Formula & Space group & Case & Functional & Calculated minimum direct band gap [eV] \\
\hline
InGa$_7$Te$_3$Se$_5$ & P3m1, No. 156 & (0001) in-plane biaxial strain of -1.5% & r2SCAN50 & 3.300 \\